crystal, symmetry, case, theory, remark, result
(11-20)-oriented GaBP2 surface, P3m1, 8.7 Å thin film, HSE, -, E_vac − E_CBM 4.04 eV
(100)-oriented SrAuP surface, I41md, 6.4 Å thin film, SG4, doubtful, electronic DOS in a window of about ±0.2 eV centered on the Fermi energy 0.404 states/eV per atom
Hf4C2SbTe, P-6m2, "B replacing C, substituted fraction x = 1/8", HISS, -, electronic DOS in a window of about ±0.4 eV centered on the Fermi energy 0.271 states/eV per atom
Mg2PdAu4Zn, P4/mmm, "In replacing Au, substituted fraction x = 1/16", HSE12s, doubtful, electronic DOS in a window of about ±0.4 eV centered on the Fermi energy 0.235 states/eV per atom
(11-20)-oriented NaCuBrI surface, P3m1, 10.8 Å thin film, HISS, -, IP 6.02 eV
Co2ZrSi2, I4/mmm, "Pd substituting for Co, 1 in 10", N12, -, substitutional energy 0.55 eV
lithium iron phosphate, Cmcm, "Cr replacing Fe, substituted fraction x = 1/4", rMS-RPBEl, -, total spin moment m_s of the cell 15.93 μB; largest single-site spin moment (m_max) 3.711 μB
ZrTi6Sb6, P6/mmm, "Hf replacing Ti, substituted fraction x = 1/12", r²SCAN, -, substitutional energy 0.36 eV